Calculated properties

compound & symmetry & system & theory & remark & result \\
\hline
zinc-blende gallium phosphide & - & lithium dopant on a gallium site (Li_Ga), charge -1, spin 1/2, about C3v symmetry, nucleus: Ga with 4 P at 2.33 to 2.38 Å, 6.01 Å from the atom with the most spin, mean of 3 alike & DFT-HSE06 & - & net spin on the atom (in its Voronoi cell) 0.009 electrons; net p spin on the atom (in its PAW sphere) 0.008 electrons; net d spin on the atom (in its PAW sphere) 0.002 electrons \\
4H-silicon carbide & - & oxygen-magnesium pair (O_i–Mg_Si), 4H polytype, charge -1, spin 1/2, on the quasi-cubic site of Si, about Cs symmetry, nucleus: Si with 4 C at 1.81 to 1.88 Å, 1.81 Å from the atom with the most spin, mean of 2 alike & DD-PBE0 on HSE06 geometries & - & net spin on the atom (in its Voronoi cell) 0.009 electrons \\
tetragonal germanium dioxide & - & cobalt dopant on a germanium site (Co_Ge), charge -2, spin 3/2, about D2h symmetry, nucleus: Co with 6 O at 2.01 Å, part of the defect and with the most spin & r²SCAN on HSE06 geometries & - & net spin on the atom (in its Voronoi cell) 2.658 electrons \\
wurtzite GaN & P63mc & P on N's site next to P on N's site, charge +1, spin 1/2, about Cs symmetry, nucleus: Ga with 2 N at 1.87 Å and 2 P at 2.23 Å, 2.23 Å from the atom with the most spin & PBEsol on HSE06 geometries & this charge is never the stable one & net spin on the atom (in its Voronoi cell) 0.045 electrons \\
monoclinic zirconia & - & nitrogen-chlorine pair (N_O–Cl_O), charge -1, spin 1/2, on the O site with 4 Zr at a mean 2.21 Å and the O site with 3 Zr at a mean 2.09 Å, about C1 symmetry, nucleus: Zr with 6 O at 2.10 to 2.28 Å and 1 Cl at 2.42 Å, with the most spin & DD-PBE0 on HSE06 geometries & - & net spin on the atom (in its Voronoi cell) 0.380 electrons \\
diamond cubic silicon & - & rhenium at an interstitial site (Re_i), charge 0, spin 1/2, about D2 symmetry, nucleus: Si with 4 Si at 2.35 to 2.36 Å, 4.5 Å from the atom with the most spin, mean of 4 alike, the lower in axial coupling's size of 2 such & r²SCAN on HSE06 geometries & - & net spin on the atom (in its Voronoi cell) 0.005 electrons \\
zinc-blende SiGe & F-43m, No. 216 & mercury dopant on a silicon site (Hg_Si), an ordered alloy, charge 0, spin 1, about C3v symmetry, nucleus: Si with 4 Ge at 2.39 to 2.41 Å, 2.39 Å from the atom with the most spin, mean of 6 alike & DD-PBE0 on HSE06 geometries & the ground state is unsure & net spin on the atom (in its Voronoi cell) 0.036 electrons \\
ferroelectric orthorhombic hafnium oxide & - & vacancy-carbon pair (V_O–C_O), charge +1, spin 1/2, on the O site with 4 Hf at a mean 2.18 Å and the O site with 4 Hf at a mean 2.18 Å, about C1 symmetry, nucleus: Hf with 7 O at 2.02 to 2.25 Å, 4.45 Å from the atom with the most spin & PBEsol on HSE06 geometries & this charge is never the stable one; the electron may be partly the host's own & net spin on the atom (in its Voronoi cell) 0.009 electrons \\
MgO & Fm-3m & Tc on Mg's site, charge 0, spin 1/2, about D4h symmetry, nucleus: Tc with 6 O at 2.15 to 2.21 Å, part of the defect and with the most spin & DD-PBE0 on HSE06 geometries & - & net spin on the atom (in its Voronoi cell) 0.842 electrons \\
diamond-cubic germanium & - & phosphorus-bismuth pair (P_Ge–Bi_Ge), at the measured lattice, charge +1, spin 1/2, about Cs symmetry, nucleus: Ge with 3 Ge at 2.43 Å and 1 Bi at 2.70 Å, 4.48 Å from the atom with the most spin & PBEsol on HSE06 geometries & this charge is never the stable one & net spin on the atom (in its Voronoi cell) 0.045 electrons \\
beta-gallium oxide & - & iron-fluorine pair (Fe_Ga–F_O), charge 0, spin 2, on the O site with 3 Ga at a mean 1.91 Å and the Ga site with 6 O at a mean 2.00 Å, about C1 symmetry, nucleus: Fe with 5 O at 1.98 to 2.19 Å and 1 F at 2.26 Å, part of the defect and with the most spin & r²SCAN on HSE06 geometries & - & net spin on the atom (in its Voronoi cell) 3.655 electrons \\
diamond (carbon) & - & tin-magnesium pair (Sn_C–Mg_C), charge -1, spin 1/2, about C1 symmetry, nucleus: C with 4 C at 1.45 to 1.55 Å, 4.37 Å from the atom with the most spin & r²SCAN on HSE06 geometries & - & net spin on the atom (in its Voronoi cell) 0.014 electrons \\
beta-Si3N4 & P63/m & Ag on Si's site, charge +1, spin 2, about Cs symmetry, nucleus: Si with 4 N at 1.71 to 1.76 Å, 1.76 Å from the atom with the most spin, the lower in axial coupling's size of 2 such & DD-PBE0 on HSE06 geometries & the ground state is unsure & net spin on the atom (in its Voronoi cell) 0.004 electrons \\
zircon (ZrSiO4) & - & lanthanum dopant on a zirconium site (La_Zr), charge 0, spin 1/2, about C1 symmetry, nucleus: Si with 4 O at 1.59 to 1.65 Å, 1.65 Å from the atom with the most spin & PBEsol on HSE06 geometries & the defect's images may have set the spin's place & net spin on the atom (in its Voronoi cell) -0.005 electrons \\
hafnon (hafnium silicate) & - & vacancy-phosphorus pair (V_O–P_Si), charge 0, spin 1/2, about Cs symmetry, nucleus: P with 3 O at 1.61 to 1.64 Å, part of the defect, 3.06 Å from the atom with the most spin & DD-PBE0 on HSE06 geometries & this charge is never the stable one & net spin on the atom (in its Voronoi cell) 0.140 electrons \\
zinc-blende gallium arsenide & F-43m, No. 216 & vacancy-carbon pair (V_As–C_As), charge +1, spin 1/2, about Cs symmetry, nucleus: Ga with 1 C at 1.98 Å and 2 As at 2.46 Å, 4.74 Å from the atom with the most spin & r²SCAN on HSE06 geometries & this charge is never the stable one & net spin on the atom (in its Voronoi cell) 0.031 electrons \\
HfZrO4 & Pc & Co on Hf's site, polar orthorhombic phase, Hf and Zr in alternate (001) planes, charge -3, spin 1, about C1 symmetry, nucleus: Zr with 7 O at 1.97 to 2.29 Å, 3.15 Å from the atom with the most spin & DD-PBE0 on HSE06 geometries & - & net spin on the atom (in its Voronoi cell) -0.039 electrons \\
hexagonal lanthanum oxide & - & vacancy-fluorine pair (V_La–F_O), charge -3, spin 1/2, on the O site with 4 La at a mean 2.39 Å, about Cs symmetry, nucleus: La with 6 O at 2.38 to 2.73 Å and 1 F at 2.48 Å, with the most spin, mean of 2 alike & r²SCAN on HSE06 geometries & - & net spin on the atom (in its Voronoi cell) 0.081 electrons \\
alpha-Al2O3 & R-3c & Ga on Al's site next to Si on Al's site, charge 0, spin 1/2, about C3 symmetry, nucleus: Al with 6 O at 1.83 to 2.00 Å, 3.77 Å from the atom with the most spin, mean of 3 alike & DFT-HSE06 & this charge is never the stable one & net spin on the atom (in its Voronoi cell) 0.002 electrons; net s spin on the atom (in its PAW sphere) 0.001 electrons \\
rutile (titanium dioxide) & - & fluorine-fluorine pair (F_O–F_O), charge +1, spin 1/2, about C1 symmetry, nucleus: F with 3 Ti at 2.12 to 2.14 Å, part of the defect, 6.78 Å from the atom with the most spin & r²SCAN on HSE06 geometries & this charge is never the stable one & net spin on the atom (in its Voronoi cell) 0.000 electrons \\
2H-aluminum nitride & - & germanium-beryllium pair (Ge_Al–Be_Al), charge +1, spin 1/2, about C1 symmetry, nucleus: Ge with 4 N at 1.87 to 1.88 Å, part of the defect, 3.75 Å from the atom with the most spin & DFT-HSE06 & - & net spin on the atom (in its Voronoi cell) 0.000 electrons \\